Computed values

AlBNSb (Pmm2)
functional: DFT-LDA
density of states within about 0.2 eV of the Fermi level: 0.240 states/eV per atom